[PET-OMAD-S (machine-learned potential)] C2 Ti1 V1 in P4/mmm, No. 123: transverse elastic wave velocity in the polycrystal = 5.577 km s⁻¹, Debye temperature from elastic wave velocities = 875.1 K